Within the study of doping limits (r²SCAN, against HSE06's band edges), KGe2N3 in Cmc21, orthorhombic is found to have a p-type doping limit above the valence-band top of 0.72 eV, a n-type doping limit below the conduction-band bottom of 0.16 eV and a higher doping limit of 0.72 eV.
Within the study of doping limits (r²SCAN, against HSE06's band edges), Cd2ZnSe3 in Imm2, orthorhombic is found to have a p-type doping limit above the valence-band top of -0.25 eV and a n-type doping limit below the conduction-band bottom of -0.73 eV.
MgGeO3 in C2/m, monoclinic was studied in the study of doping limits (r²SCAN, against HSE06's band edges), where its p-type doping limit above the valence-band top equals 1.79 eV and its n-type doping limit below the conduction-band bottom equals -0.41 eV.
Within the study of doping limits (r²SCAN+rVV10, against HSE06's band edges), HgTe in Pnnm, orthorhombic is found to have a p-type doping limit above the valence-band top of -0.17 eV and a n-type doping limit below the conduction-band bottom of -0.11 eV.